DD-RSH-CAM, as a correction to r2SCAN+rVV10 gives the (0001) face of hexagonal perovskite Ba5Nb4O15 an ionisation energy by DD-RSH-CAM of 6.64 eV and an electron affinity by DD-RSH-CAM of 1.54 eV.

DD-RSH-CAM, as a correction to r2SCAN+rVV10 gives the (110) surface of K2HgO2 [I4/mmm] an ionisation energy by DD-RSH-CAM of 6.35 eV and an electron affinity by DD-RSH-CAM of 1.03 eV.

DD-RSH-CAM, as a correction to r2SCAN+rVV10 predicts that the (010) face of orthorhombic MgGeN2 (atoms: as cut) has an ionisation energy by DD-RSH-CAM of 6.74 eV and an electron affinity by DD-RSH-CAM of 1.85 eV.

DD-RSH-CAM, as a correction to r2SCAN+rVV10 gives the (001) face of Pb2HgO2F2 [C2/m] an ionisation energy by DD-RSH-CAM of 6.79 eV and an electron affinity by DD-RSH-CAM of 2.06 eV.

DD-RSH-CAM, as a correction to r2SCAN+rVV10 gives the (100) face of cubic double perovskite Sr2AlTaO6 (remark: from the mean of two faces 2.1 eV apart; about 0.8 eV more on a face of like energy) an ionisation energy by DD-RSH-CAM of 6.67 eV and an electron affinity by DD-RSH-CAM of 0.08 eV.

DD-RSH-CAM, as a correction to r2SCAN+rVV10 predicts that the (001) surface of CsNaTe [P4/nmm] has an ionisation energy by DD-RSH-CAM of 3.69 eV and an electron affinity by DD-RSH-CAM of -0.30 eV.

DD-RSH-CAM, as a correction to r2SCAN+rVV10 gives the (010) surface of Tb(SeO3)Br [Pnma] (remark: 4f levels left out) an ionisation energy by DD-RSH-CAM of 8.85 eV and an electron affinity by DD-RSH-CAM of 1.82 eV.

DD-RSH-CAM, as a correction to r2SCAN+rVV10 predicts that the (0001) face of eitelite Na2Mg(CO3)2 has an ionisation energy by DD-RSH-CAM of 8.19 eV and an electron affinity by DD-RSH-CAM of -1.85 eV.